Calculated properties

Calculations on Sn3SiS8 in C2/m with PBE+D3(BJ) yield an average interlayer spacing of 5.786 Å.

Calculations on ordered HgS0.5Te0.5(11-20) surface in R3m, #160 (6.5 Å thick film) with GGA-PBE yield a specific surface energy of 0.11 J/m².

Calculations on ScInGaAlO6 in R3, #146 with GGA-PBEsol yield an average electronic part of the relative permittivity of 4.415, a static refractive index n(0) averaged over directions of 2.101 and a birefringence (ne − no) of -0.076.

Calculations on Cd_Ag (site 2 of 2) in 4H hexagonal Ag (1 of 36 replaced) with AM05 (remark: doubtful) yield a DOS near EF (about ±0.4 eV) of 0.243 states/eV per atom.